First-principles data

According to HSE06 (relaxed in HSE06), the Cl_O defect in a-Ga-Zn-O (Ga/Zn = 1/1) (O site with d(O–Ga) = 1.79 Å and d(O–Zn) = 1.90, 1.95 Å in the defect-free cell) (remark: a learned potential made the glass; not checked against measurements; one site in one model; the ion has left its site, so it's more like an interstitial near a neutral vacancy) has a transition level below conduction band (+1/-1) of 0.35 eV. At the ωB97M-V//ωB97X-D3(BJ) level, the gas-phase dissociation BiBr2⁺ → BiBr⁺ + Br (remark: not checked against measurements) shows a dissociation energy at 0 K of 2.07 eV. According to r²SCAN+rVV10, wurtzite-type Al0.67Sc0.33N with boron substituted on 16.7% of the cation sites ((0001) film, in-plane biaxial strain +3%, a single quasi-random Al24Sc16B8N48 configuration) has a mean Born effective charge of Al (perpendicular to c) of 2.66 e, a mean Born effective charge of Al (along c) of 2.86 e, a mean Born effective charge of Sc (perpendicular to c) of 3.15 e, a mean Born effective charge of Sc (along c) of 3.54 e, a mean Born effective charge of B (perpendicular to c) of 2.43 e and a mean Born effective charge of B (along c) of 2.32 e. At the HSE06 on r²SCAN geometries level, an In atom (bonded to 6 O and 1 H; to 6 O without the defect; 2.27 Å from the defect) at an O vacancy holding one H (charge +1; as H on metal; the missing O was bonded to 2 In and 2 Ga; nearest metals In at 2.0 Å, Ga at 2.3 Å, In at 2.3 Å, Ga at 2.4 Å and In at 2.9 Å) in amorphous 3:2:1 indium-gallium-zinc oxide (remark: such values missed their lab check, which had only other elements; a learned potential made the glass) shows a quadrupole coupling C_Q of ¹¹⁵In of 173 MHz. According to r²SCAN+rVV10, one Ti atom on free-standing monolayer 1H-MoSe2 with two Se vacancies, one in each face and as close as they can be (at the transition state for passing through) has a distance from the sheet's mid-plane of 0.68 Å, a Bader charge of Ti of 1.33 e, a Hirshfeld moment of Ti of 0.00 μB, a net spin moment of 0 μB, a shortest Ti-Se distance of 2.31 Å and a shortest Ti-Mo distance of 2.32 Å. According to r2SCAN, hafnium-site tungsten (W_{Hf}) in baddeleyite-type hafnium oxide (remark: the spin is unsure) has a unpaired electrons (charge +2) of 0.0, a unpaired electrons (charge +1) of 1, a unpaired electrons (charge 0) of 2, a unpaired electrons (charge -1) of 1, a local moment on the W atom (charge +1, in its PAW sphere) of 0.85 μB and a local moment on the W atom (charge 0, in its PAW sphere) of 1.65 μB. According to transition-state theory on rev-vdW-DF2//r²SCAN+rVV10, the ligand transfer F* + Ga(CH3)3 → CH3* + GaF(CH3)2, which hands CH3 to a top Al atom (originally bonded to 3 O and 3 F) on (0001) surface of fluorinated α-Al2O3, 15.3 F atoms/nm² (1.37 nm² surface cell) (remark: r2SCAN+rVV10 missed its lab check on barriers; the products lie above the transition state) has a log10 of the rate constant of crossing the barrier in s⁻¹ (from the adsorbed state, 150 °C) of -6.4, a log10 of the rate constant of crossing the barrier in s⁻¹ (from the adsorbed state, 250 °C) of -2.8 and a log10 of the rate constant of crossing the barrier in s⁻¹ (from the adsorbed state, 350 °C) of -0.3. At the PBEsol level, a 2-atom Ni cluster on monolayer WSe2 (unreacted with the surface) (remark: the same calculation in r2SCAN+rVV10 missed its lab check; an atom lies within the surface; the flat form isn't level) shows an energy of the heaped or upright form less the flat-lying form of 1.42 eV. According to scalar-relativistic r²SCAN, an isolated pair of neutral S and Cd atoms (lowest electronic state found, relative to the separate atoms) (remark: not checked against measurements) has an interaction energy (0.6 Å apart) of 819.4 eV, an interaction energy (0.7 Å apart) of 498.6 eV, an interaction energy (0.8 Å apart) of 297.1 eV, an interaction energy (0.9 Å apart) of 179.3 eV, an interaction energy (1 Å apart) of 111.3 eV and an interaction energy (1.1 Å apart) of 70.97 eV. According to PBE0-D3(BJ), the gas-phase reaction Ir(Me-amd)(cod) → Ir(cod) + Me-amd (Me-amd: N,N'-dimethylacetamidinato, cod: 1,5-cyclooctadiene) (remark: not checked against measurements) has a bond dissociation enthalpy at 298 K of 449.1 kJ/mol and a reaction entropy at 298 K and 1 bar of 201 J/(mol K). According to PBE0-D3(BJ)//ωB97X-D3(BJ), the gas-phase dissociative ionization e⁻ + GeH2Me2 → GeH2Me + CH3⁺ + 2 e⁻ (remark: not checked against measurements) has a thermochemical threshold energy at 0 K of 13.27 eV. According to r²SCAN+rVV10, polar orthorhombic (Pca21) Hf0.5Zr0.5O2 with Gd on 12.5% of the cation sites, Ge on 6.25% of the cation sites and compensating vacancies on 3.12% of the O sites (stress-free, one quasi-random Hf13Zr13Gd4Ge2O62 cell) has a mean Bader charge of Gd of 2.22 e, a mean Bader charge of Hf of 2.72 e, a mean Bader charge of Zr of 2.68 e, a mean Bader charge of Ge of 2.48 e and a mean Bader charge of O of -1.36 e.